Computed values

1. Ruddlesden-Popper-type Ca₅Zr₄O₁₃, stress-free, space group Cmc21: r2SCAN+rVV10 (remark: not checked against measurements) ECoN(Zr) 6, greatest distance of any Zr atom from its ideal site 0.20 Å, greatest distance of any O atom from its ideal site 0.76 Å
2. perovskite BaZrO3 with 1 Sc for Zr and 1 interstitial H in 8 formula units, lowest arrangement found, stress-free, space group Pm: r2SCAN+rVV10 (remark: not checked against measurements) ECoN(Zr) 6, greatest distance of any Zr atom from its ideal site 0.10 Å, average length of the bonds to scandium 2.101 Å, shortest Sc bond length 2.009 Å, ECoN(Sc) 5.8, greatest distance of any Sc atom from its ideal site 0.14 Å
3. perovskite SrZrO₃ containing 1 Sr vacancy and 2 interstitial H per 8 formula units, lowest-energy configuration found, zero stress, space group Pm: r2SCAN+rVV10 (remark: not checked against measurements) ECoN(Zr) 5.9, greatest distance of any Zr atom from its ideal site 0.12 Å, greatest distance of any O atom from its ideal site 0.60 Å, average length of the bonds to hydrogen 0.968 Å, shortest H bond length 0.968 Å, ECoN(H) 1
4. O-deficient perovskite BaZrO₃ with 1 O-site vacancy and 2 O-site N per 8 f.u., lowest-energy configuration found, zero stress, space group Pm: r2SCAN+rVV10 (remark: not checked against measurements) ECoN(Zr) 5.7, greatest distance of any Zr atom from its ideal site 0.15 Å, greatest distance of any O atom from its ideal site 0.32 Å, greatest distance of any N atom from its ideal site 0.24 Å
5. Zn/Zr co-doped rocksalt Al₀.₇₅Sc₀.₂₅N with 4.17% Zn and 4.17% Zr on the cation sites, no applied stress, one SQS realization with cell contents Al₃₂Sc₁₂Zr₂Zn₂N₄₈: r2SCAN+rVV10 ECN of Zr 5.9, average bond distance of Zr to its bonded neighbors 2.153 Å, ECN of N 5.8, average bond distance of N to its bonded neighbors 2.093 Å
6. N-doped antipolar Pbca ZrO₂ (3.12% of anion sites) with charge-compensating vacancies on 1.56% of the O sites, sharing the in-plane lattice of the polar phase's (001) film at -2% biaxial strain, in the orientation where its own energy is lowest, Zr₃₂O₆₁N₂ computational cell: r2SCAN+rVV10 ECN of Zr 6.7, average bond distance of Zr to its bonded neighbors 2.148 Å, ECN of O 3.4, average bond distance of O to its bonded neighbors 2.146 Å, ECN of N 3.8, average bond distance of N to its bonded neighbors 2.133 Å